Simulation summary

Calculations on BiMgO₂I in P4mm with PBE yield a mass per unit volume of 6.04 g/cm³, a decomposition energy (negative if stable) of 72 meV per atom and an E_coh per atom of 3.89 eV per atom.
With r2SCAN+rVV10, we obtain for RbReBr₅ in C2/m a mass per unit volume of 5.24 g/cm³, a decomposition energy (negative if stable) of 117 meV per atom, an E_coh per atom of 3.13 eV per atom and an electronic DOS g(EF) of 0.32 per eV per atom.
Calculations on LiMnH₃ in Pm-3m with r2SCAN yield a mass per unit volume of 2.62 g/cm³, an E_coh per atom of 2.51 eV per atom and an electronic DOS g(EF) of 0.24 per eV per atom.
With r2SCAN+rVV10, we obtain for As₂Te₃ in Pnma a mass per unit volume of 5.51 g/cm³ and an E_coh per atom of 2.69 eV per atom. In experiments on As2Te3 (C2/m), the cohesive energy is 2.64 eV per atom (heats of formation). In experiments on As2Te3 (monoclinic, C2/m), the density is 6.25 g/cm³.
With r2SCAN+rVV10, we obtain for Ba₃Pb₄Te₅Se₂ in R-3m a mass per unit volume of 6.72 g/cm³, a decomposition energy (negative if stable) of 14 meV per atom and an E_coh per atom of 3.90 eV per atom.
With PBE, we obtain for CsCrSe₂ in R-3m a mass per unit volume of 5.33 g/cm³, a decomposition energy (negative if stable) of 21 meV per atom and an E_coh per atom of 3.28 eV per atom.
Calculations on KAgO in Cmcm with r2SCAN yield a mass per unit volume of 4.34 g/cm³, a decomposition energy (negative if stable) of 103 meV per atom and an E_coh per atom of 2.97 eV per atom. As measured, KAgO (tetragonal, I-4) has a density of 4.04 g/cm³ (X-ray density).
With PBE, we obtain for Cs₃VSe₄ in I-43m a mass per unit volume of 3.85 g/cm³, a decomposition energy (negative if stable) of -90 meV per atom and an E_coh per atom of 3.32 eV per atom.
Calculations on BaLu2PtO5 in P4/mbm with r2SCAN yield a mass per unit volume of 10.44 g/cm³, a decomposition energy (negative if stable) of 44 meV per atom and an E_coh per atom of 6.31 eV per atom.
Calculations on CeFe₄Pd₁₁ in C2/m with r2SCAN yield a mass per unit volume of 10.56 g/cm³, a decomposition energy (negative if stable) of 42 meV per atom, an E_coh per atom of 4.52 eV per atom and an electronic DOS g(EF) of 0.50 per eV per atom.
Calculations on TlTcCl₄ in C2/m with r2SCAN yield a mass per unit volume of 4.89 g/cm³, a decomposition energy (negative if stable) of 79 meV per atom and an E_coh per atom of 3.28 eV per atom.
Calculations on PdCrO₄ in Pmn2₁ with r2SCAN yield a mass per unit volume of 4.89 g/cm³ and an E_coh per atom of 4.41 eV per atom.
With r2SCAN+U, we obtain for MnO₂ in P2/m a mass per unit volume of 4.72 g/cm³ and a decomposition energy (negative if stable) of 30 meV per atom. Experimentally, MnO2 (pyrolusite, P42/mnm) has a density of 5 g/cm³.
With r2SCAN, we obtain for TlSbF6 in R-3 a mass per unit volume of 5.66 g/cm³, a decomposition energy (negative if stable) of -169 meV per atom and an E_coh per atom of 3.71 eV per atom.
With PBE, we obtain for AlSeI in Pmn2₁ a mass per unit volume of 3.54 g/cm³, a decomposition energy (negative if stable) of 0 meV per atom and an E_coh per atom of 3.23 eV per atom. Experiment gives AlSeI (monoclinic, P21/m) a density of 3.3 g/cm³.
Calculations on Na₂BeCl₄ in P2₁/m with PBE yield a mass per unit volume of 1.93 g/cm³ and an E_coh per atom of 3.34 eV per atom.
Calculations on MgBeO₂ in I-42d with r2SCAN yield a mass per unit volume of 3.00 g/cm³, a decomposition energy (negative if stable) of 150 meV per atom and an E_coh per atom of 5.62 eV per atom.
With r2SCAN, we obtain for TlAlO₂ in Fd-3m a mass per unit volume of 6.84 g/cm³, a decomposition energy (negative if stable) of 57 meV per atom and an E_coh per atom of 5.11 eV per atom.
Calculations on MoTe₂ in P3m1 with r2SCAN+D4 yield a mass per unit volume of 7.34 g/cm³, a decomposition energy (negative if stable) of 84 meV per atom and an electronic DOS g(EF) of 0.03 per eV per atom. As measured, MoTe2 (P63/mmc) has a density of 7.7 g/cm³.
With PBE, we obtain for foordite (SnNb₂O₆) a mass per unit volume of 5.50 g/cm³, a decomposition energy (negative if stable) of -18 meV per atom and an E_coh per atom of 6.36 eV per atom.
Calculations on FrSrSb in P-6m2 with r2SCAN+rVV10 yield a mass per unit volume of 4.58 g/cm³ and an electronic DOS g(EF) of 0.008 per eV per atom.
Calculations on NpTiO₅ in P222₁ with r2SCAN+rVV10 yield a mass per unit volume of 6.63 g/cm³ and an E_coh per atom of 6.42 eV per atom.
Calculations on RbGd(CO₃)₂ in C2/c with r2SCAN+rVV10 yield a mass per unit volume of 4.43 g/cm³, a decomposition energy (negative if stable) of -49 meV per atom and an E_coh per atom of 6.09 eV per atom.
Calculations on NbCo₂Au in Fm-3m with r2SCAN+rVV10 yield a mass per unit volume of 12.08 g/cm³, a decomposition energy (negative if stable) of 42 meV per atom, an E_coh per atom of 5.20 eV per atom and an electronic DOS g(EF) of 0.45 per eV per atom.
Calculations on Gd₃NCl₆ in C2/m with r2SCAN+rVV10 yield a mass per unit volume of 4.41 g/cm³, a decomposition energy (negative if stable) of 49 meV per atom and an E_coh per atom of 5.07 eV per atom.
Calculations on Hf₂Ni in I4/mcm with PBE yield a mass per unit volume of 12.76 g/cm³, an E_coh per atom of 6.19 eV per atom and an electronic DOS g(EF) of 0.92 per eV per atom.
With r2SCAN+D3, we obtain for HP₂O₂F₃ in P-1 a mass per unit volume of 2.29 g/cm³.
With r2SCAN, we obtain for Mn2Sc7S10 in C2/m a mass per unit volume of 3.54 g/cm³, a decomposition energy (negative if stable) of 44 meV per atom, an E_coh per atom of 5.32 eV per atom and an electronic DOS g(EF) of 0.38 per eV per atom.
With optB86b-vdW, we obtain for TaI₅ in P6₃/mmc a mass per unit volume of 4.82 g/cm³ and a decomposition energy (negative if stable) of 92 meV per atom. In the lab, TaI5 (hexagonal) shows a density of 5.8 g/cm³ (298 K).
Calculations on InPbBi2 in P-6m2 with r2SCAN yield a mass per unit volume of 8.96 g/cm³, a decomposition energy (negative if stable) of 117 meV per atom, an E_coh per atom of 2.37 eV per atom and an electronic DOS g(EF) of 0.41 per eV per atom.
With r2SCAN+U, we obtain for Ca₂FeSbO₆ in P2₁/m a mass per unit volume of 5.01 g/cm³ and a decomposition energy (negative if stable) of 19 meV per atom.
Calculations on NaNi₂As₂ in I4/mmm with r2SCAN yield a mass per unit volume of 6.00 g/cm³, an E_coh per atom of 3.62 eV per atom and an electronic DOS g(EF) of 0.55 per eV per atom.